Calculated properties

Formula	Symmetry	System	Method	Remark	Result
Hf4AgGa	No. 97	-	PET-MAD-S 1.6 (machine-learned potential)	-	elastic constant C44 67.67 GPa; Hill-averaged Poisson ratio 0.318; longitudinal sound speed in the polycrystalline material 3.717 km s⁻¹; transverse acoustic velocity vT in polycrystalline form 1.921 km s⁻¹; θD from elastic constants 234.8 K
MnIn2S2Se2	No. 1	-	vdW-DF-cx+U	-	largest single-site spin moment (m_max) 4.550 Bohr magnetons
InCdVBr6	No. 149	-	DFT (LDA)	-	magnetic moment 0.22 μ_B/atom
GaBNAs	No. 156	-	DFT (r2SCAN)	-	density 5.521 g cm⁻³; mean NN distance 1.803 angstrom; average nearest-neighbor distance around As (CN = 3) 2.058 angstrom
CaLa2Mg	No. 123	-	DFT (r2SCAN)	-	room-temperature resistivity 71.4 μΩ·cm
ordered In0.25Ga0.75Sb0.5As0.5	No. 6	-	DFT (r2SCAN)	-	volume per atom 27.2 Å^3/atom
NiPtGe	No. 216	in the PdPtGe lattice	MS1	-	mean density of states in a window of roughly ±0.2 eV centred on EF 0.405 states/eV per atom; average band velocity magnitude at EF 6.675 10⁵ m/s; spin polarization near EF 23.94 %; largest single-site spin moment (m_max) 0.502 Bohr magnetons
Ti3Mo3IrCu	No. 146	-	PET-MAD-S 1.6 (machine-learned potential)	-	volume per atom 15.0 Å^3/atom
CdBe3S3Se	Pmm2	-	hybrid DFT (HSE06)	-	theoretical min. direct gap 3.627 eV
Ca3InAsO3	P63/mmc	-	DFT (PBEsol)	-	volume per atom 22.1 Å^3/atom
ordered Hg0.5Zn0.5Te	No. 115	-	HISS	-	theoretical min. direct gap 1.199 eV
Al6PAs5	C222	+1.5% biaxial strain in the (001) plane	DFT (r2SCAN)	-	longest Al bond length in the first coordination shell 2.470 angstrom; strain component in the direction normal to (001) -1.458 %
H2InBr5	No. 1	in the H2GaBr5 lattice	rVV10	without LO-TO splitting	highest phonon wavenumber at q = 0 (without LO–TO splitting) 2227 cm-1
AlTe	Fm-3m	-0.75% uniaxial strain along [001]	DFT (r2SCAN)	-	wavenumber of the lowest-lying optical phonon at the Brillouin zone centre (negative if imaginary) 116.9 cm-1
ordered Cd0.6Zn0.2Hg0.2Se0.8Te0.2	No. 8	-	DFT (PBEsol)	doubtful: the gap is so narrow that the bands may be inverted	conduction-band effective mass 0.03 mₑ
In4AuSbAs4	No. 44	-	MACE-MPA-0 (machine-learned potential)	-	Hill shear modulus 18.52 GPa; VRH Young's modulus 49.70 GPa; Γ-point frequency of the computational cell's topmost phonon branch 208.4 cm-1; enthalpy of mixing ΔH_mix from the Imm2 end members In4AuSb5 and In4AuAs5 -24.02 meV atom⁻¹; Hill-averaged Poisson ratio 0.342; longitudinal sound speed in the polycrystalline material 3.590 km s⁻¹